Computed values

Task: estimate the r²SCAN+rVV10//rev-vdW-DF2 result for the reaction Ru(cymene)(chd)(g) → Ru(s) + cyclo[C(C(CH2)(CH3))CHCHC(CH3)CHCH](g) + C6H6(g) + 2 H2(g) (chd: 1,3-cyclohexadiene, cymene: p-cymene) (remark: this method missed its lab check, putting depositions too far uphill).
Answer: electronic reaction energy 0.73 eV, reaction free energy with each gas at 1 bar (200 °C) -1.86 eV, reaction free energy with each gas at 1 bar (300 °C) -2.31 eV and reaction free energy with each gas at 1 bar (400 °C) -2.75 eV

Task: estimate the RPBE//rev-vdW-DF2 result for the reaction MoOF4(g) + 3 CH3CH2OH(g) → Mo(s) + 3 CH3CHO(g) + H2O(g) + 4 HF(g) (remark: this method missed its lab check, putting depositions too far uphill).
Answer: electronic reaction energy 3.58 eV, reaction free energy with each gas at 1 bar (200 °C) 0.44 eV, reaction free energy with each gas at 1 bar (300 °C) -0.14 eV and reaction free energy with each gas at 1 bar (400 °C) -0.72 eV

Task: estimate the RPBE//rev-vdW-DF2 result for the reaction RhH(PF3)4(g) → Rh(s) + 4 PF3(g) + 1/2 H2(g) (remark: this method missed its lab check, putting depositions too far uphill).
Answer: electronic reaction energy 1.55 eV, reaction free energy with each gas at 1 bar (200 °C) -1.27 eV, reaction free energy with each gas at 1 bar (300 °C) -1.80 eV and reaction free energy with each gas at 1 bar (400 °C) -2.32 eV